We ran r²SCAN on Zr5Al3N in No. 193 and found that its lattice constant a is 8.219 Å and its lattice constant c is 5.654 Å.
When a (110) slab of Ba2Se3 in No. 109 (film 10.7 angstroms in thickness) is calculated with HSE, the mean distance to the nearest neighbour is 2.850 Å, the distance between the film's outermost nuclei is 10.98 Å and the shortest distance between two atoms is 2.383 Å.
We ran HSE on Ba2ZrPdO6 in No. 225 and found that its calculated widest gap near the Fermi level is 2.800 eV and its calculated gap between filled and empty levels is 2.800 eV.
We ran r²SCAN+D3(BJ)+SOC on a Ga-on-Sn substitution (Ga_Sn) (site 2 of 2) in TiPd12Sn3 in No. 123 (sublattice concentration 1/6) (remark: doubtful: it includes the strain energy of another functional's geometry) and found that its substitution energy is 0.08 eV.
We ran N12 on Cs2PtF4Cl2 in No. 139 and found that its hole mass (harmonic mean over directions) is 2.995 m_e.
When a neutral Hf-on-Rh antisite defect (Hf_Rh) in Hf4RhAu in No. 123 (24-atom cell, chemical potentials of the pure elements) is calculated with rev-vdW-DF2 (remark: doubtful: it includes the strain energy of another functional's geometry), the defect formation energy is 3.52 eV.
When Ni2Cu3Al2In3 in No. 8 is calculated with HISS, the calculated band gap is 0.00 eV.
We ran GGA-PBEsol on a (100) slab of V2MnPd8 in No. 12 (film 13.2 angstroms in thickness) (remark: doubtful) and found that its surface energy is 2.45 J/m².
We ran optB88-vdW on a (010) slab of Sr2CaGa2Ge2 in No. 71 (film 11.6 angstroms in thickness) and found that its calculated band gap is 0.00 eV.
We ran PET-OMat-S (machine-learned potential) on a (101) slab of HfNb2N in No. 129 (film 9.3 angstroms in thickness) and found that its surface energy is 2.11 J/m².
When Cd4ZnS5 in R3m is calculated with HISS, the calculated smallest direct gap is 2.662 eV.
When Ta5Mo in No. 123 is calculated with mBEEF, the density of states within about 0.4 eV of the Fermi level is 1.137 states/eV per atom.
We ran PET-OMat-S (machine-learned potential) on the (11-20) surface of CePdP in P63/mmc (6.2 Å film) and found that its surface energy is 1.11 J/m².
We ran GGA-PBEsol on a (010) slab of ordered Cd0.5Hg0.5Se in No. 8 (film 8.7 angstroms in thickness) and found that its ionization potential is 5.49 eV.
When W5Mo2C7 in No. 187 is calculated with PET-OMAD-S (machine-learned potential), the bulk modulus is 355 GPa.
When a Ta-on-Cu substitution (Ta_Cu) in beta-CuCNS in No. 186 (sublattice concentration 1/8) is calculated with r²SCAN+D3(BJ), the net spin moment of the cell is 2 μB.